YCrSbO₆ in C2, monoclinic, double counting: following, kelvin: 600
functional: PBEsol+DMFT at 600 K, paramagnetic
paramagnetic DFT+DMFT gap: 0.3 eV
max. long-lived local moment m_z (DMFT, PM phase): 2.0 μB
largest instantaneous local magnetic moment along one axis from DMFT: 2.32 μB